r2SCAN with independent particles and HSE06's gap, at long wavelengths gives Ba3 I8 Ra5 Te8 (space group Cm) (gap: HSE06, wavelength: 589, thickness: 500) an index of refraction n(λ → ∞) at the independent-particle level of 2.66 and an independent-particle birefringence Δn in the long-wavelength limit of 0.646.
DFT (r2SCAN) gives La4O4Se3 (space group Amm2) an average LTC at room temperature excluding isotope scattering, from r2SCAN Boltzmann transport calculations of 4.50 W m-1 K-1 and a proportion of heat-carrying phonon scattering due to four-phonon interactions in an r2SCAN BTE calculation at room temperature of 5 %.
DFT (r2SCAN) predicts that RbIBr2 (space group R-3m) has an electric field gradient V$_{zz}$ at the I site of 165.20 10²¹ V/m², an asymmetry parameter of the electric field gradient at the iodine site of 0.00 and a highest ¹²⁷I NQR frequency of 824.5 MHz.
DFT (r2SCAN) predicts that ZrBeSi (space group P-6m2) has a ΔH$_{f}$ of -0.8 eV per atom.
DFT (LDA) predicts that δ-HfN has a TDDFT absorption depth at 30.4 nm of 6.1 nm, a TDDFT absorption depth at 58.4 nm of 6.7 nm, a TDDFT reflectance at 30.4 nm of 3.72 % and a TDDFT reflectance at 58.4 nm of 21.1 %.
DFT (r2SCAN) gives Ba2 Br2 C1 N2 (space group C2/m) a ΔH$_{f}$ of -1.7 eV per atom.
DFT (r2SCAN) predicts that Ni3GaAl4Si (space group P3m1) has a density ρ of 4.87 g/cm³, a ΔE vs. competing phases of 73 meV per atom, an atomization energy per atom of 4.44 eV per atom and a D(E$_{F}$) of 0.37 per eV per atom.
DFT (r2SCAN) gives ZrCo3B2 (space group P6/mmm) a root mean square Fermi velocity of 3.93 10⁵ m/s and a squared plasma energy (ħω_p)² of the majority spin channel less that of the minority channel of 0.0 eV².
r2SCAN+rVV10 predicts that C4 Lu4 N1 Ni2 (space group Pmm2) has an α$_{sol}$ (flat surface) of 55 %, a Q$_{LSP}$ (−ε′/ε″) at 633 nm of 0.00, a reflectivity R(λ = 633 nm) of 47 %, a light transmittance τ$_{v}$ of a layer of thickness 10 nm under daylight illumination of 35 % and a polarization-dependent reflectance difference (633 nm) of 21 points.
anisotropic Eliashberg theory in PBEsol predicts that B2 MgAg (space group Pm-3m) has a T$_{c}$ (aniso. Eliashberg) of 0.0 K.
hybrid DFT (HSE06) predicts that MgZnO2 (space group R-3m) has a calculated band gap E$_{g}$ of 4.1 eV. As measured, Mg0.5Zn0.5O (alloy) has a band gap of 4.5 eV (film, metastable solid solution).
DFT (r2SCAN) predicts that Ca3 Li1 N1 (space group Pm$\bar{3}$m) has a volume of 25 A^3/atom.